Simulation summary

formula  symmetry  theory  remark  result
Sr₃AsN  C2/m, no. 12  r2SCAN+rVV10  -  mean electron mass 0.19 electron masses
La₃CuAl₃Ge₂  P6̄2m, no. 189  r2SCAN  -  reflectance (450 nm) 56 %; reflectance (550 nm) 57 %; reflectance (633 nm) 57 %; reflectance (650 nm) 57 %
K2SnS4  C2/m  r2SCAN+rVV10  -  mean Bader charge (K) 0.85 e; mean Bader charge (Sn) 1.53 e; mean Bader charge (S) -0.81 e
SrIn₄Sn  P6/mmm, no. 191  r2SCAN  -  quadrupole coupling size (In) 60.2 MHz; highest NQR line (In) 10.0 MHz; field gradient Vzz (Sn) -11.3 ×10²¹ V/m²; field gradient's asymmetry (Sn) 0.00
ZnNiAlO₄  C2/c, no. 15  r2SCAN+U  -  electron density of states mass 1.7 m_e; effective density of conduction states at 300 K 5.5e+19 per cm³; distance to the next conduction band of its spin 1.53 eV; hole mass 1.9 m_e; hole density of states mass 2.3 m_e; effective density of valence states at 300 K 8.6e+19 per cm³
SrPdPt2Ge2  P-3m1  r2SCAN  -  states at the Fermi level 0.40 per eV per atom
Cs2Co3F8  C2/m  r2SCAN+U  -  mean Bader basin volume (Cs) 36.5 Å³; mean Bader basin volume (Co) 9.7 Å³; mean Bader basin volume (F) 15.3 Å³
La₄GeAs₂  I4̄2d, no. 122  r2SCAN+rVV10  -  plasma frequency 2.02 eV; rms Fermi velocity 2.05 ×10⁵ m/s; resistivity times mean free path 26.9 ×10⁻¹⁶ Ω m²; lowest plasma frequency 1.97 eV; highest plasma frequency 2.12 eV; resistivity times mean free path along best axis 26.1 ×10⁻¹⁶ Ω m²
C10H8N8  P-1  r2SCAN + SOC  -  valence spin splitting 0.00 meV; valence spin splitting coefficient α 0.00 eV Å; conduction spin splitting 0.00 meV; conduction spin splitting coefficient α 0.00 eV Å
Ge₂SiSe₆  C2/c, no. 15  r2SCAN + SOC  -  valence spin splitting 0.00 meV; valence spin splitting coefficient α 0.00 eV Å; conduction spin splitting 0.00 meV; conduction spin splitting coefficient α 0.00 eV Å
CuMg2Se3  P63/mcm  r2SCAN  -  colour CIELAB (L*) 39; colour CIELAB (a*) 8; colour CIELAB (b*) -6; colour CIELAB (C*) 10
La₆CrGe₂Se₁₄  P1, no. 1  r2SCAN+rVV10  -  volume 26 Å³ per atom
RuS  P4/nmm, no. 129  r2SCAN+rVV10  -  interband ε2 (0.5 eV) 5.4; interband ε2 (0.75 eV) 4.1; interband ε2 (1 eV) 7.3; interband ε2 (1.25 eV) 8.0; interband ε2 (1.5 eV) 8.1; interband ε2 (2 eV) 13
Ni₂PdPtSi₂  P4mm, no. 99  r2SCAN  metallic, and in good metals electrons carry most of the heat  electronic thermal conductivity by Wiedemann Franz at 300 K 67 W/(m K); bulk over shear modulus 2.80; longitudinal sound speed 5.53 km/s; transverse sound speed 2.72 km/s; mean sound speed 3.05 km/s; Debye temperature 391 K; minimum lattice thermal conductivity 1.1 W/(m K)
LaCe2YS4  P2/m  r2SCAN  -  mean Bader charge (La) 1.56 e; mean Bader charge (Ce) 1.52 e; mean Bader charge (Y) 1.80 e; mean Bader charge (S) -1.60 e
Zr6Co2Ir  Immm  r2SCAN  -  nearest neighbours (Co–Co) 2.46 Å; nearest neighbours (Zr–Co) 2.47 Å; nearest neighbours (Zr–Ir) 2.73 Å